tetragonal MoO₁₂W₃ [I4mm] (at 9 GPa) was studied in HSE, where its lattice constant a equals 7.394 Å, its c-axis length equals 7.741 Å, its density equals 6.587 g/cm3, its average nearest-neighbor distance ⟨d_NN⟩ equals 1.797 Å, its shortest Mo–neighbor distance in the first coordination shell equals 1.703 Å and its largest Mo–ligand distance in the first coordination shell equals 1.862 Å.